{"compound": "CoIr", "space_group": "P-3m1", "method": "DFT-PBEsol", "density of states N(E) averaged over approximately E_F ± 0.2 eV [states/eV per atom]": 0.985, "average band velocity magnitude at E_F [10⁵ m/s]": 3.827, "spin polarization near the Fermi level [%]": 0.94, "largest on-site spin moment [μ_B]": 1.581, "intraband plasma frequency ω_p (isotropic average) [eV]": 6.330, "in-plane Drude plasma frequency [eV]": 6.608}
{"compound": "B1 ZrN", "observed": "shear modulus = 157 GPa (cubic rocksalt), Young's modulus = 510 GPa (fcc), C11 = 471 GPa (rock salt), C12 = 88 GPa (rock salt)", "method": "DFT-PBE", "density of states N(E) averaged over approximately E_F ± 0.2 eV [states/eV per atom]": 0.330, "average band velocity magnitude at E_F [10⁵ m/s]": 10.25, "Hill shear modulus [GPa]": 146.5, "E_VRH [GPa]": 367.7, "stiffness matrix element C11 [GPa]": 526.5, "stiffness matrix element C12 [GPa]": 111.7}
{"compound": "LaBiTi2O6", "space_group": "P4/mmm", "method": "rSCAN", "density of states N(E) averaged over approximately E_F ± 0.2 eV [states/eV per atom]": 0.505, "spin polarization near the Fermi level [%]": 47.61, "largest on-site spin moment [μ_B]": 0.367}
{"compound": "RuIrSi4", "space_group": "R-3m", "system": "on the lattice of RuCoSi4", "method": "optB86b-vdW", "density of states N(E) averaged over approximately E_F ± 0.2 eV [states/eV per atom]": 0.359}